First-principles data

* isolated slab with 6 metal-atom layers built from bulk P21/c HfO₂ in the (010) orientation, bare 2×1 slab: r2SCAN+rVV10 (remark: not checked against measurements) magnitude of the in-plane relative cation–anion displacement in the middle of the slab 0.057 Å, size of the out-of-plane polar shift between the cation and anion sublattices in the middle of the film 0.000 Å
* Pbcn Hf₀.₅Zr₀.₅O₂ (100) slab in vacuum (6 cation layers), orientation given for a 4.9 Å × 5.7 Å × 5.2 Å cell, alternating hafnium and zirconium planes, biaxial strain ε = -1.5%, bare surfaces: r2SCAN+rVV10 (remark: not checked against measurements; it may have no barrier to the lower form; only metastable) magnitude of the in-plane relative cation–anion displacement in the middle of the slab 0.070 Å, size of the out-of-plane polar shift between the cation and anion sublattices in the middle of the film 0.017 Å
* freestanding (100)-oriented tetragonal ZrO₂ (P42/nmc) thin film with a thickness of 5 cation layers, clean slab, indexed to a 3.6 × 3.6 × 5.2 Å bulk cell: r2SCAN+rVV10 (remark: not checked against measurements) magnitude of the in-plane relative cation–anion displacement in the middle of the slab 0.162 Å, size of the out-of-plane polar shift between the cation and anion sublattices in the middle of the film 0.000 Å
* unsupported (001) thin film of β-phase (C2/m) Ga₂O₃ with a thickness of 3 cation layers, clean slab, indexed to a 12.2 × 3.0 × 5.8 Å bulk cell: r2SCAN+rVV10 (remark: not checked against measurements; it may have no barrier to the lower form; only metastable) magnitude of the in-plane relative cation–anion displacement in the middle of the slab 0.008 Å, size of the out-of-plane polar shift between the cation and anion sublattices in the middle of the film 0.023 Å
* freestanding (001)-oriented film of GeO₂ in the α-PbO₂ structure (Pbcn, 3 cation layers thick), clean slab, indexed to a 4.3 × 5.3 × 4.8 Å bulk cell: r2SCAN+rVV10 (remark: not checked against measurements; it may have no barrier to the lower form; only metastable) magnitude of the in-plane relative cation–anion displacement in the middle of the slab 0.134 Å, size of the out-of-plane polar shift between the cation and anion sublattices in the middle of the film 0.000 Å
* free-standing (110) film of 3 cation layers cut from zinc blende (F-43m) GaN, clean slab, indexed to a 4.5 × 4.5 × 4.5 Å bulk cell: r2SCAN+rVV10 (remark: not checked against measurements) magnitude of the in-plane relative cation–anion displacement in the middle of the slab 0.129 Å, size of the out-of-plane polar shift between the cation and anion sublattices in the middle of the film 0.000 Å
* free-standing (11-20) film of 8 cation layers cut from hexagonal (P-3m1) La2O3, clean slab, indexed to a 3.9 × 3.9 × 6.1 Å bulk cell: r2SCAN+rVV10 (remark: not checked against measurements) magnitude of the in-plane relative cation–anion displacement in the middle of the slab 0.031 Å, size of the out-of-plane polar shift between the cation and anion sublattices in the middle of the film 0.000 Å